DFT results

In on Al's site near the interface of Al2O3 on As-terminated In0.5Ga0.5As(001) (0.4 Å into amorphous Al2O3 from interface 1, the upper As-terminated In0.5Ga0.5As(001) face against Al2O3, site bonded to 4 O) was studied in TASK (remark: one site in one model; includes a wider rearrangement of the stack; not converged with the cell's size; the same calculation in HSE06 missed its lab check), where its effective Hubbard correlation energy U of the defect at charge -1 equals -0.80 eV.

An O atom (neighbours Ga at 1.88 Å (which has 4 O), In at 2.06 Å (5 O), In at 2.30 Å (6 O); 2.24 Å from the defect) at an O vacancy (charge +2; the missing O was bonded to 2 In and 1 Ga; nearest metals Ga at 2.0 Å, In at 2.2 Å, In at 2.5 Å, Ga at 3.3 Å and Zn at 3.6 Å) in amorphous InGaZnO_x (In/Ga/Zn molar ratio 2/1/2) (spectral broadening 1 eV, measured ZnO peak used as the energy calibration standard) was studied in r2SCAN with half a core hole (remark: such values missed their lab check; a learned potential made the glass; includes a lasting rearrangement of the glass), where its oxygen K-edge XAS onset (0.25 Mb cross-section threshold) equals 530.90 eV, its O K-edge XAS centroid (528–548 eV) equals 538.52 eV, its energy of the 1st of 6 peaks in the oxygen K-edge X-ray absorption spectrum equals 532.4 eV, its energy of the 2nd of 6 peaks in the O K-edge XANES equals 534.7 eV, its E_peak (O K-edge absorption, peak 3 of 6) equals 537.3 eV and its 4th peak energy in O K-XANES (of 6 peaks) equals 540.8 eV.